Simulation summary

Formula  Symmetry  System  Theory  Result
Al2B2P3As  P3m1  +3% shear strain between [0001] and [11-20]  BEEF-vdW  E<sub>strain</sub> 2.140 meV per atom; shear component of the stress tensor 1.371 GPa
ScSb3STe5  Pm  -  MACE-MPA-0+D3(BJ) (machine-learned potential)  polycrystalline shear modulus in the Voigt-Reuss-Hill approximation 16.94 GPa; Hill Young's modulus E<sub>H</sub> 42.44 GPa; ν<sub>H</sub> 0.253
trigonal Li<sub>2</sub>BaCaAs<sub>2</sub>  P-3m1  -  DFT-PBEsol  lowest zone-center optical phonon frequency (negative if imaginary) 72.98 1/cm
Ta2CrTiMn2  C2/m  -  PET-OMat-S (machine-learned potential)  lowest zone-center optical phonon frequency (negative if imaginary) 133.4 1/cm
monoclinic Sc<sub>2</sub>C<sub>3</sub>N<sub>6</sub>  C2/m  -  DFT (r2SCAN)  average volume per atom 11 Å3/atom
tetragonal Nb<sub>2</sub>RuZn  P4/mmm  -  DFT-PBEsol  near-Fermi-level density of states (DOS, window half-width ≈ 0.4 eV) 0.767 states/eV per atom; maximum phonon frequency at Γ (simulation cell) 231.7 1/cm
hexagonal ScAl<sub>2</sub>  P6<sub>3</sub>/mmc  -  HSEsol+SOC  average volume per atom 18 Å3/atom
Cr4N  Cmmm  at 7.5 GPa  hybrid DFT (HSE06)  near-Fermi-level density of states (DOS, window half-width ≈ 0.2 eV) 0.741 states/eV per atom